{"compound": "hydroxylated low-cristobalite SiO₂(101) with 4.9 non-geminal silanols per nm²", "system": "etch step (*CH2)2(*O)SiF + CH3F(g) → (*CH2)(*O)SiF2 + *CH2(CH3) (CH3F breaking the Si-C back bond; CH2 in place of two of the site's O neighbours), A = 1.63 nm² per surface cell", "method": "rev-vdW-DF2//r2SCAN+rVV10", "remark": "not checked against measurements", "adsorption energy before reaction (negative if bound) [eV]": -0.40, "reaction energy (from the separated reactants to the product) [eV]": 1.37, "reaction energy (from the separated reactants to the product, at the best site found) [eV]": -1.12}
{"compound": "(2×1) phase of H-covered Si(001)", "system": "reaction SiHCl3(g) + H* → SiHCl2* + HCl(g) (exchange with a surface group; the two bonds swap partners) at a surface Si atom, lateral cell area of 2.36 nm²", "method": "ωB97M-V//r2SCAN+rVV10", "remark": "not checked against measurements", "adsorption energy before reaction (negative if bound) [eV]": -0.38, "reaction energy (from the separated reactants to the separated products) [eV]": 0.55, "reaction energy (from the separated reactants to the adsorbed products, before desorption) [eV]": 0.36, "desorption energy of the gaseous product [eV]": 0.19}